Crystal & Symmetry & System & Method & Remark & Result \\
\hline
Cu2MgTiTe4 & P-42m, no. 111 & - & r2SCAN+rVV10 & - & bulk modulus 28 GPa \\
PbRh3O6 & Cmcm & (001) surface & RPBE & - & adsorption energy of O by RPBE 2.82 eV \\
MoPd2 & P2/m, no. 10 & - & r2SCAN & - & shear modulus 84 GPa; Young's modulus 224 GPa \\
Ti2ZnSb3 & Fmm2, no. 42 & - & r2SCAN & - & volume 21.0 Å³/atom \\
Ti4Ru3Pt & Pmmm & - & r2SCAN & - & volume 14.7 Å³/atom \\
Li12Ge2S5 & R-3m, no. 166 & (10-11) facet & r2SCAN & perhaps lowered by a distortion & surface energy 0.64 J/m2 \\
ZnBe3Te4 & Pmn21, no. 31 & (210) facet & r2SCAN+rVV10 & - & ionization energy 5.46 eV \\
RbKSc18Zr8O4 & Pmm2, no. 25 & - & r2SCAN & the magnetic order is undecided & largest atomic moment 0.50 μB; magnetisation 0.10 T; size of the spin polarisation at Fermi level 17 %; lead of parallel spins over the best other order 0.0 meV per magnetic atom \\